α-strontium uranate, N dopant on an O site (10-fold site), on 1 of 16 sublattice sites by hybrid DFT (HSE06) (remark: doubtful) => calculated maximum gap around the Fermi energy 1.788 eV